Be₂Cd₃Se₅ (space group R3m, No. 160) by LAK → calculated minimum direct energy gap 1.774 eV
KNa2ZnH5 (space group Immm), -1% biaxial strain in the (001) plane by B3PW91 → calculated minimum direct energy gap 3.385 eV